Computed values

Calculations on the reaction Rh(EtCp)(cod)* → Rh(cyclo[C(CHCH3)CHCHCHCH])(cod)* + H* on Rh(211) precovered with 7.9 O per nm² (1.78 nm² cell, cod: 1,5-cyclooctadiene) with harmonic transition-state theory on r2SCAN+rVV10//rev-vdW-DF2 (remark: the same calculation in rev-vdW-DF2 missed its lab check on clean surfaces' barriers; the barrier may be too high, as the path starts above the reactants' lowest state; the surface itself rearranges; the layer rearranges into a higher form than its reference, and a lower one may exist; the slab's lower magnetic state isn't used; may be too fast, as any rise to the separated fragments isn't counted) yield a log10 kf(200 °C) in s⁻¹ of -0.2, a log10 kf(300 °C) in s⁻¹ of 2.0 and a log10 kf(400 °C) in s⁻¹ of 3.7. With harmonic transition-state theory on rev-vdW-DF2, we obtain for the reaction cyclo[C(CH)CCCCH(O)]* → CHC(C)CH(O)CC* on Ir(100) (remark: this method missed its lab check on barriers) a log10 kf(200 °C) in s⁻¹ of 5.4, a log10 kf(300 °C) in s⁻¹ of 6.9, a log10 kf(400 °C) in s⁻¹ of 7.9 and a log10 kr (s⁻¹) for the reverse reaction at 300 °C of 4.1. Calculations on Mo(CH2CHCHCH2)3* → Mo(CH2CHCHCH2)2* + CH2CHCHCH2* on Mo(110) with 1.7 CH2CHCHCH2/nm² preadsorbed (1.75 nm² cell) with harmonic transition-state theory on rev-vdW-DF2 (remark: this method missed its lab check on clean surfaces' barriers; the barrier may be far too high, as the path may not begin at the reactant's lowest pose; a lower path, on which other bonds change too, may exist; only an estimate, as no saddle converged; may be too fast, as any rise to the separated fragments isn't counted) yield a log10 kf(200 °C) in s⁻¹ of -12.4, a log10 kf(300 °C) in s⁻¹ of -7.8 and a log10 kf(400 °C) in s⁻¹ of -4.5.